{"formula": "Rb2PbSi2O7", "sg": "C2/c", "xc": "r²SCAN", "average Bader charge of Rb [e]": 0.86, "average Bader charge of Pb [e]": 2.34, "average Bader charge of Si [e]": 3.31, "average Bader charge of O [e]": -1.53}
{"formula": "Ba2CuRuO6", "sg": "I4/mmm", "xc": "r2SCAN+U", "average Bader charge of Ba [e]": 1.61, "average Bader charge of Cu [e]": 1.29, "average Bader charge of Ru [e]": 2.19, "average Bader charge of O [e]": -1.12}